{"compound": "the reaction TaCl* → Ta* + Cl* on Al-terminated Al3Ta(110) precovered with 2.9 I per nm²", "system": "1.4 nm² cell", "method": "RPBE//rev-vdW-DF2", "remark": "this method puts whole depositions too far uphill; an adsorbed state may be short-lived", "reaction energy for separately adsorbed reactants and products [eV]": 0.06}
{"compound": "H–Ge(100)(2×1) with one Ge–H bond per dimer atom", "system": "band of the rock of CH2 bonded to C and N (mixed with the rock of CH3 bonded to C; one mode per cell) at the reacting site after the step Ge-H* + Hf(NEtMe)4 → Ge-NEtMe* + HfH(NEtMe)3, lateral cell size 1.3 nm²", "method": "r2SCAN+rVV10", "remark": "not checked against measurements; the product may have lower forms", "out-of-plane IR intensity per cell [km/mol]": 1.2}
{"compound": "an extra Ir atom in amorphous Na2Si2O5", "system": "charge +2, mean over cells", "method": "r²SCAN", "remark": "a learned potential made the glass", "Bader charge of Ir at the transition state of migration [e]": 0.92, "total spin magnetic moment at the top of the migration barrier [μ_B]": 1, "closest-atom distance from Ir in the transition-state configuration for migration [angstrom]": 1.94, "strain energy of the glass at the transition state of migration [eV]": 5.11}
{"compound": "adsorbate-free W(110)", "system": "band of the W-C stretch of CH bonded to two C and W (mixed with the skeletal bend at CH bonded to two C and two W; skeletal bend at CH bonded to two C and W; the lower in wavenumber of 2 such; one mode per cell) at the reacting site after the step aniline → NHPh* + H* (aniline dissociates at a bond to H), lateral cell size 1.1 nm²", "method": "r2SCAN+rVV10", "remark": "the product may have lower forms", "average bond length for the stretching mode [angstrom]": 2.222, "bond-parallel Cartesian force constant k_∥ between the two bonded atoms [eV/Å²]": 6.5, "contribution of the assigned motion to the band [%]": 26}
{"compound": "F-decorated V_O near the interface between Al2SiO5 and GaN(0001)", "system": "1.1 Å into amorphous Al2SiO5 from interface 2 (N face, (000-1), of GaN)", "method": "HSE", "remark": "one site in one model; not checked against measurements", "energy released on binding a free F atom, with the defect in charge state +1 both before and after [eV]": 6.62, "energy gain on capture of a neutral F atom from vacuum (Fermi level at the GaN conduction-band minimum, positive if exothermic) [eV]": 5.24}
{"compound": "hydroxylated wurtzite ZnO(10-10), with 3.0 terminal OH, 3.0 bridging OH and 3.0 H2O per nm²", "system": "adsorbed product of the step O-H* + AlMe3 → O-AlMe2* + CH4, coverage 0.75 per nm²", "method": "r2SCAN on r2SCAN+rVV10 geometries", "remark": "the product may have lower forms", "adsorption-induced vacuum level shift ΔE_vac (relative to the surface without adsorbate) [eV]": 0.38}
{"compound": "amorphous In-Ga-Zn oxide (In:Ga:Zn = 3:1:2)", "system": "Zn atom (bonded to 3 O; to 4 O without the defect; 1.66 Å from the defect) at an O vacancy (charge 0; the missing O was bonded to 1 In and 2 Zn; nearest metals Zn at 1.7 Å, Zn at 1.8 Å, In at 1.8 Å, In at 3.2 Å and Ga at 3.5 Å)", "method": "r²SCAN", "remark": "such values missed their lab check; a learned potential made the glass", "QCC C_Q for Zn-67 [MHz]": -13.0, "electric field gradient asymmetry parameter": 0.17}
{"compound": "bare Ir(111) substrate", "system": "ordered monolayer of the carboxylic acid C12H25NO2 (R-COOH → RCOO* + ½ H2, R = 11-aminoundecyl), 1-molecule cell, 5.24 molecules/nm²", "method": "rev-vdW-DF2", "remark": "not checked against measurements; a thicker slab probably binds a little more strongly", "energy of reaction per attached molecule starting from the unfunctionalised substrate and the gas (negative if downhill) [eV]": -1.62, "areal reaction energy ΔE/A (uncoated surface and gas as reference, ΔE < 0 favorable) [eV/nm²]": -8.5}
{"compound": "α-cristobalite SiO2(101) slab bearing 4.9 single silanols (≡Si-OH) per square nanometer of surface", "system": "band of the C-H stretch of CH bonded to two C and O (one mode per cell) at the reacting site after the step O-HfCl3* + iPrOH → O-HfCl2(OiPr)* + HCl (earlier: HfCl4 binds at O-H and loses Cl as HCl), lateral cell size 1.6 nm²", "method": "r2SCAN+rVV10", "remark": "such values missed their lab check in r2SCAN+rVV10; the product may have lower forms", "harm. freq. [cm-1]": 2997, "anharmonic frequency (Morse estimate) [cm-1]": 2863, "harmonic band position after H → D exchange [cm-1]": 2207}
{"compound": "SiCl2* dissociation into SiCl* and Cl* on Si-terminated Mo3Si(110) with 11.8 preadsorbed O atoms per nm²", "system": "simulation cell of 1.35 nm² in the surface plane", "method": "rev-vdW-DF2", "remark": "this method missed its lab check on clean surfaces' barriers; the layer has a lower arrangement that the search missed; the saddle has no imaginary mode on a rigid slab; the surface itself rearranges; the layer rearranges into a higher form than its reference, and a lower one may exist", "transition-state energy relative to that on the clean surface, both referenced to the gas phase [eV]": 0.62}
{"compound": "reaction [Zr(OH)4(H2O)2] + C5H9NO4 ⇌ [Zr(C5H8NO4)(OH)3(H2O)] + 2 H2O in aqueous solution", "system": "ligand, in any protonation state: L-glutamate", "method": "r2SCAN-D4/SMD//B3LYP-D4 with 12 explicit outer waters", "remark": "not checked against measurements, and ωB97M-V/SMD's mean absolute error on binding constants is 2.5 log units", "logarithm of the equilibrium constant (log_10 K) at 25 °C": 4.5}
{"compound": "acetic acid adsorbed on AlN(10-10), with one NH2 on each top Al and one H on each top N", "system": "coverage 1.08 per nm², intact", "method": "r2SCAN+rVV10", "remark": "at best metastable, as a reacted form is lower in r2SCAN+rVV10", "minimum H-bond length, adsorbate O-H···N (H···acceptor distance) [angstrom]": 1.60, "largest O-H bond length change, adsorbed minus free molecule [angstrom]": 0.079, "largest C-O bond length change, adsorbed minus free molecule [angstrom]": -0.020, "largest adsorption-induced change in C-C bond length [angstrom]": 0.006}
{"compound": "hydroxylated α-Al2O3(0001) with a bridging OH density of 15.3 nm⁻²", "system": "band of the antisymmetric Al-C stretch of CH3 bonded to Al (mixed with the rock of CH3 bonded to Al; the higher in wavenumber of 2 such; 2 modes per cell) at the reacting site after the step O-SiMe3* + Al2Me6 → O-Al2Me5* + SiMe4 (earlier: SiMe3(NMe2) binds at O-H and loses NMe2 as HNMe2), lateral cell size 1.4 nm²", "method": "r2SCAN+rVV10", "remark": "such values missed their lab check in r2SCAN+rVV10; the product may have lower forms", "harmonic band position averaged over modes with intensities as weights [cm-1]": 646}
{"compound": "NiSi", "space_group": "Pnma", "system": "randomly placed Cu atoms on Ni sites, 6.2 per 100 lattice sites, or 12% of the Ni sites", "method": "GGA-PBEsol", "density of states at the Fermi level [states/(eV atom)]": 0.30}
{"compound": "bixbyite In2O3", "system": "Br on the O site, charge +2, spin 1/2, about C1 symmetry, nucleus: In with 4 O at 2.05 to 2.13 Å and 1 Br at 2.48 Å, 2.54 Å from the atom with the most spin", "method": "HSE", "C_Q(¹¹⁵In) [MHz]": 353, "asymmetry parameter η": 0.35, "Voronoi atomic spin population ρ [electrons]": -0.002, "s-orbital spin population in the atom's PAW sphere [electrons]": -0.001, "p-orbital spin population in the atom's PAW sphere [electrons]": -0.003, "integrated d spin density inside the atomic PAW sphere [electrons]": 0.001}
{"compound": "Cl1 Na1", "space_group": "Fm-3m", "system": "fully relaxed (111)[11-2] shear deformation", "method": "GGA-PBEsol", "remark": "the same calculation in r2SCAN missed its lab check; in r2SCAN an instability sets in before the peak", "theoretical shear strength at the first true-stress peak [GPa]": 4.68}
{"compound": "amorphous indium gallium oxide with an atomic In:Ga ratio of 2:1", "system": "In atom (neighbours O at 2.08, 2.10, 2.20 and 2.25 Å; H at 1.79 Å; nearest metal In at 3.17 Å; 1.79 Å from the defect) at interstitial H (charge -1; as H on metal; nearest metals In at 1.8 Å, In at 2.3 Å, Ga at 2.5 Å, In at 3.2 Å and Ga at 3.5 Å)", "method": "LAK ΔSCF on r2SCAN geometries", "remark": "not checked against measurements; a learned potential made the glass; usually not the lowest form at this charge; without the cell's charged background, about 0.2 eV higher per unit of positive charge", "In 3d binding energy relative to the average for indium in the defect-free film [eV]": -0.61}
{"compound": "single Zn adatom on clean NiAl(110)", "method": "rev-vdW-DF2", "remark": "the same calculation in r2SCAN+rVV10 missed its lab check on metal adatoms", "ΔE_ads from the free atom (negative = exothermic) [eV]": -1.022}
{"compound": "layered hexagonal (held flat) Al0.67Sc0.33N with C on 2.08% of the anion sites and O on 2.08% of the anion sites", "system": "stress-free, one quasi-random Al32Sc16CN46O cell", "method": "HSE06 on r2SCAN+rVV10 geometries", "remark": "not checked against measurements", "ΔE relative to wurtzite [meV per formula unit]": 79.3}
{"compound": "near-interface Ge dangling-bond defect backed by one Ge and two Si at SiO2 on relaxed Si0.5Ge0.5(001)", "system": "0.5 Å into the Si0.5Ge0.5 from interface 2, total charge +1, reaction: Ge-H + H on an anion → bare Ge + H2", "method": "r²SCAN", "remark": "one path at one site in one model; the same calculation in HSE06 missed its lab check", "forward barrier height [eV]": 0.51, "backward barrier [eV]": 0.27, "reaction energy [eV]": 0.24}
{"compound": "zinc-blende GaAs", "space_group": "F-43m", "system": "Ga on As's site next to O on As's site, charge 0, spin 1/2, about C1 symmetry, nucleus: As with 4 Ga at 2.45 to 2.50 Å, 4.04 Å from the atom with the most spin", "method": "DD-PBE0 on HSE06 geometries", "remark": "the isotropic part lacks core polarization", "⁷⁵As isotropic hyperfine coupling constant a_iso [MHz]": 58.3, "⁷⁵As anisotropic HFCC (A∥ − A_iso)/2 [MHz]": 21.8}
{"compound": "Ru", "space_group": "P6_3/mmc", "system": "interstitial oxygen atom paired with a substitutional phosphorus atom on the ruthenium site, 96-atom host supercell, defects separated by 1.67 Å, no host atom adjacent to both, 3 ruthenium atoms next to the oxygen", "method": "PBEsol on rescaled r2SCAN geometries", "remark": "not checked against measurements", "binding energy (positive for attraction) [eV]": 1.402}
{"compound": "SiMe3Cl adsorbed on fluorinated anatase TiO2(001), with 4.7 terminal F per nm²", "system": "adsorbed without dissociation, 0.78/nm²", "method": "r2SCAN+rVV10", "remark": "the real surface's reconstruction is left out; at best metastable, as a reacted form is lower in r2SCAN+rVV10", "adsorbate net charge from Bader analysis [e]": 0.10, "VL shift upon adsorption [eV]": -1.16}
{"compound": "the reaction Zr(CH3O)(CH3)* → Zr(CH3O)* + CH3* on Si-terminated ZrSi2(021) (axes c < a < b)", "method": "RPBE//rev-vdW-DF2", "remark": "this method puts whole depositions too far uphill", "reaction energy for separately adsorbed reactants and products [eV]": -0.85}